* NbInSn (P6_222, #180): r²SCAN average volume per atom 23.2 Å^3/atom
* Ti2Cu3Al (P6_3/mmc, #194): r²SCAN average volume per atom 13.9 Å^3/atom
* Cu2CrO5 (C2/m, #12): r2SCAN+U (remark: the magnetic order is undecided) maximum local moment m_max 0.62 μB, magnetisation μ0M 0.00 T, energetic preference for ferromagnetism over the lowest-lying alternative ordering -12 meV per magnetic atom
* (11-20) rhombohedral CsGeI3 surface: r²SCAN (remark: may be polar) surface energy 0.36 J m⁻²
* (100) MgVO2 surface (I4_1/amd, #141): r²SCAN ionization energy 1.65 eV
* CaAl5P3 (P2_1/m, #11): r²SCAN average volume per atom 20.4 Å^3/atom
* Ti2O3 (Cc): r2SCAN+U ΔE vs. competing phases 65 meV per atom
* NaAl5P4Te2 (I-4m2, #119): r²SCAN formation enthalpy -0.73 eV atom⁻¹
* Mn3AlAs3 (Cm, #8): r²SCAN average volume per atom 21.6 Å^3/atom
* K2NaMnH6 (Fm-3m, #225): r²SCAN average volume per atom 13.6 Å^3/atom
* Cr5B2 (Cmmm, #65), no spin: r²SCAN ρ 6.98 g cm⁻³, energy of cohesion 4.38 eV atom⁻¹, N(EF) 0.519 per eV per atom
* V6Fe12Ga5Ge (Cmmm, #65): r²SCAN average volume per atom 12.1 Å^3/atom
* RbMnAs (P4/nmm, #129): HSE06 calculated energy gap 1.71 eV
* Fe3GaO6 (P3), transition: Curie: r2SCAN fit to orders TC^MFA (total-energy mapping) 1390 K, θCW (fit to energies of magnetic configurations) -1294 K, spin-wave bandwidth from exchange constants fitted to magnetic orderings 168 meV, spin-wave stiffness D from energy mapping 2152 meV Å²
* monoclinic TlGaSe2 (C2/c, #15): r2SCAN+rVV10 formation enthalpy -0.67 eV atom⁻¹
* LiBiO3 (R-3, #148): r²SCAN modulus of rigidity (G) 21 GPa, Young's modulus of elasticity 56 GPa
* Hg5Ni3O8 (R-3m, #166): r²SCAN average volume per atom 13.9 Å^3/atom
* Mn2F5 (C2/m, #12): r2SCAN+U maximum local moment m_max 4.09 μB, magnetisation μ0M 0.00 T, energetic preference for ferromagnetism over the lowest-lying alternative ordering -8.4 meV per magnetic atom
* Sr2SnWO6 (P-1, #2): r²SCAN average volume per atom 15.4 Å^3/atom
* Ni3Sn (I4/mmm): r²SCAN relative excess of N(E) just below EF over N(E) just above 21 %, electronic density of states N(E) just above or just below EF, whichever is smaller 0.52 per eV per atom
* Ba2Sb (I4/mmm, #139): r²SCAN formation enthalpy -1.09 eV atom⁻¹
* FeF4 (P2_1/c, #14): r²SCAN ρ 3.51 g cm⁻³, ΔE vs. competing phases -56 meV per atom, energy of cohesion 3.83 eV atom⁻¹
* V6Rh7Bi7 (P1): r2SCAN+rVV10 maximum local moment m_max 1.85 μB, magnetisation μ0M 0.00 T
* NiMnTe3 (Cm, #8): r2SCAN+rVV10 total magnetic moment per atom 0.00 μ_B/atom